First-principles data

With r2SCAN, we obtain for Ag1 Ba6 Rh2 (space group P3̄1m) a shear modulus of 7 GPa and a Young's modulus of 19 GPa.

With r2SCAN+U, we obtain for Al2 Fe3 O12 Si3 (space group Ia3̄d) a lowest optical vibration at Γ of 103 cm⁻¹.

Calculations on Ga2 Ir1 (space group Fm3̄m) with r2SCAN+rVV10 yield a ratio of the second-greatest to the greatest of the three principal plasma energies of 1, a share of sunlight that a flat surface absorbs of 30 %, a transmittance of daylight through a film 10 nm thick of 32 %, a plasmonic quality −ε1/ε2 at 633 nm of 0.91, a reflectance at 633 nm of 67 % and a contrast of the reflectance between polarisations at 633 nm of 0 points.

With HSE06, we obtain for melilite-type Sr₂ZnSi₂O₇ a calculated least direct gap of 6.24 eV.